## FePdNi6 (P-6m2), Co substituting for Ni (site 1 of 2), 1 in 18
DFT-r2SCAN results
a-axis length: 5.048 Å
unit cell dimension c: 4.108 Å
mean dopant-site bond length (CN = 12): 2.514 Å
relative change in mean atomic volume: 0.076 %

## monoclinic Sn$_{2}$NiCo$_{3}$Y$_{4}$ (Cm, monoclinic)
DFT-HSE06 results
remark: doubtful: it includes the strain energy of another functional's geometry
E$_{mix}$ (ref. Y$_{2}$Ni$_{2}$Sn and Y$_{2}$Co$_{2}$Sn, both Cmmm): -43.45 meV per atom

## orthorhombic NiCoZr$_{2}$Sb$_{2}$ (Fdd2, orthorhombic), Pt incorporated on the Co sublattice (PtCo), 1 of 4 replaced
DFT-r2SCAN results
density of states N(E) averaged over approximately E$_{F}$ ± 0.4 eV: 0.503 states/eV per atom

## tetragonal TaLaGe (100) surface (P4/nmm, tetragonal), 10.1 Å thick film
r2SCAN+SOC results
remark: doubtful: it includes the strain energy of another functional's geometry
surface energy σ: 1.56 J m⁻²

## rhombohedral Pd$_{2}$PtTe$_{6}$ (11-20) surface (R-3, rhombohedral), 10.5 Å thick film
DFT (LDA) results
density of states N(E) averaged over approximately E$_{F}$ ± 0.2 eV: 0.510 states/eV per atom

## SrCaRu2Ge2 (P4mm), neutral Ca-on-Sr antisite, 24-atom cell, from the pure elements
PET-MAD-S 1.6 (machine-learned potential) results
formation energy: -0.05 eV

## IrCo5Ni (I4mm)
MACE-MPA-0 (machine-learned potential) results
heat of formation: 0.06 eV/atom

## La2Cr4SiGe3C2 (I4mm)
DFT-HSE06 results
calculated band gap: 0.00 eV

## monoclinic strontium disulfide (010) surface (C2/c, monoclinic), 11.2 Å thick film
DFT (LDA) results
electron affinity (EA): 3.22 eV

## tetragonal Al$_{5}$NiFe$_{4}$ (P4/mmm, tetragonal)
DFT-HSE06 results
density of states N(E) averaged over approximately E$_{F}$ ± 0.2 eV: 0.273 states/eV per atom
spin polarization near E$_{F}$: -25.24 %
maximum atom-resolved spin moment: 2.468 μ_B

## tetragonal ordered Zr$_{0.5}$Ti$_{0.5}$FeIrAl (P-4m2, tetragonal), Pt incorporated on the Fe sublattice (PtFe), 1 of 8 replaced
DFT-PBEsol results
remark: doubtful: the moment doesn't fit the electron count, so bands are partly filled on this k-mesh
net magnetic moment of the simulation cell (spin only): 0.967 μ_B
maximum atom-resolved spin moment: 1.076 μ_B

## Ta4Ru5Co (C2/m)
DFT-HSE06 results
density of states N(E) averaged over approximately E$_{F}$ ± 0.4 eV: 0.273 states/eV per atom

## tetragonal NiZr$_{4}$P (101) surface (P4/mcc, tetragonal), 8.1 Å thick film
DFT (LDA) results
workfunction: 3.15 eV

## tetragonal NbTiO$_{4}$ (I4$_{1}$md, tetragonal)
DFT-PBEsol results
calculated band gap: 0.00 eV

## orthorhombic ordered Sn$_{1.5}$Si$_{1.5}$N$_{4}$ (Imm2, orthorhombic)
rev-vdW-DF2 results
directional harmonic mean hole mass ⟨1/m$_{h}$*⟩⁻¹: 0.733 m_0

## trigonal ordered Hf$_{0.5}$Zr$_{0.5}$SeTe (P3m1, trigonal), neutral Zr monovacancy (VZr) (site 1 of 2), 48-site supercell, all Δμ = 0 relative to the elemental phases
r2SCAN-L results
remark: doubtful: it includes the strain energy of another functional's geometry
formation energy: 5.03 eV

## CoO2 (R-3m), sheet, 4 layers
DFT-r2SCAN results
density of states N(E) averaged over approximately E$_{F}$ ± 0.2 eV: 0.643 states/eV per atom
spin polarization near E$_{F}$: -98.81 %
maximum atom-resolved spin moment: 0.703 μ_B

## Ru3Co3CuNi (Pmm2)
DFT-r2SCAN results
remark: doubtful
atomic volume: 12.1 A^3/atom

## tetragonal Co$_{2}$FeS$_{4}$ (I4$_{1}$/amd, tetragonal), neutral antisite Fe on the Co sublattice (FeCo), 28-atom simulation cell
DFT-r2SCAN results
mean outward NN displacement Δr around the defect: -0.005 Å
largest atomic shift in the host crystal: 0.022 Å

## orthorhombic Sc$_{3}$Se (Pnma, orthorhombic)
HISS results
density of states N(E) averaged over approximately E$_{F}$ ± 0.4 eV: 0.604 states/eV per atom

## MoPtPdNi (P4mm)
DFT-r2SCAN results
atomic volume: 14.0 A^3/atom

## L12 Ru$_{3}$Nb (Pm-3m, cubic), Re incorporated on the Nb sublattice (ReNb), 1 of 8 replaced
DFT-PBEsol results
remark: doubtful
energy of substitution: 0.49 eV

## rhombohedral Mo$_{2}$NbHf$_{3}$N$_{6}$ (R3, rhombohedral), W incorporated on the Nb sublattice (WNb), 1 of 4 replaced
DFT-HSE06 results
density of states N(E) averaged over approximately E$_{F}$ ± 0.4 eV: 0.182 states/eV per atom

## orthorhombic NiFe$_{7}$B$_{4}$ (Amm2, orthorhombic), neutral Fe monovacancy (VFe) (site 2 of 5), 36-atom simulation cell
DFT-r2SCAN results
density of states N(E) averaged over approximately E$_{F}$ ± 0.4 eV: 0.455 states/eV per atom
spin polarization near E$_{F}$: -42.60 %
net magnetic moment of the simulation cell (spin only): 47.68 μ_B
maximum atom-resolved spin moment: 2.719 μ_B

## In2Ga2Se3Te (P3m1), neutral Te vacancy (site 1 of 2), 48-atom cell
r2SCAN+D3(BJ) results
mean outward NN displacement Δr around the defect: -0.473 Å
largest atomic shift in the host crystal: 0.480 Å

## trigonal ordered ZrSb$_{0.5}$As$_{0.25}$P$_{0.25}$ (11-20) surface (P-3m1, trigonal), 9.6 Å thick film
DFT-PBEsol results
density of states N(E) averaged over approximately E$_{F}$ ± 0.2 eV: 0.497 states/eV per atom

## LiC2HO2 (P-1), (010) surface, 4.7 Å film
PET-OMAD-S (machine-learned potential) results
surface energy σ: 0.29 J m⁻²

## cubic Ti$_{3}$Ge (Pm-3n, cubic), neutral Ge monovacancy (VGe), supercell of 32 atoms, under germanium-rich conditions
DFT-HSE06 results
remark: doubtful: it includes the strain energy of another functional's geometry
formation energy: 4.52 eV

## InSb2Te4 (R-3m)
rev-vdW-DF2 results
atomic volume: 31.8 A^3/atom

## hexagonal Zn$_{3}$Zr (P6$_{3}$/mmc, hexagonal), W incorporated on the Zr sublattice (WZr), 1 of 6 replaced
optB88-vdW results
remark: doubtful: it includes the strain energy of another functional's geometry
energy of substitution: 2.62 eV

## LaSc5Zn4 (P4/mmm)
DFT (LDA) results
calculated band gap: 0.00 eV

## tetragonal ZnCoFe (I4mm, tetragonal)
PET-OMat-S (machine-learned potential) results
remark: without LO-TO splitting
highest Γ-point phonon frequency: 263 cm^-1